r2SCAN meta-GGA gives HfZrN [Cmmm] (-2% uniaxial strain along [010]) a softest optical mode frequency at q = 0 (negative if unstable) of 35.83 1/cm.